Simulation summary

r²SCAN run on aluminum arsenide (AlAs) in F4̄3m, compression ∥ [110], all other σ_ij = 0 finished: distance between the Al-As neighbours that the load stretches most (at 10% compressive strain) = 2.443 Å, distance between the Al-As neighbours that the load stretches most (at 12% compressive strain) = 2.438 Å